DFT results

r2SCAN+rVV10 gives the reaction O-H* + O-AlMe(OiPr)* → (O)2Al(OiPr)* + CH4 (later ligand exchange; following O-H* + AlMe2(OiPr) → O-AlMe(OiPr)* + CH4; the grafted Al is bonded to two O of the surface) on a-InGaZnO4 surface, OH coverage 6.9 nm⁻² (1.16 nm² surface cell) (remark: one patch of a glass that a learned potential made) a product-state bond length of the newly formed Al–O bond of 1.78 Å.